Calculated properties

surface of HS–Si–Si(NH)–OCH₃ dimers at a strain of −1% by DFT-PBE -> strain and crowding energy 1.01 eV per dimer, ionisation energy 3.89 eV
SnICl in #129 by r²SCAN+rVV10 -> net magnetic moment 0.0 μB/atom
VV⁰ defect with cap-site Ge and back-site Sn in cubic SiC strained by (+0.5%, +0.5%, +0.5%) by VASP (PBE) -> zero-field splitting D 1467 MHz, contact coupling a of ¹³C at C1 67.9 MHz, dipolar coupling b of ¹³C at C1 19.4 MHz
AlHf₂(211) in #140 by DFT (r2SCAN) -> surface energy 1.9 J/m2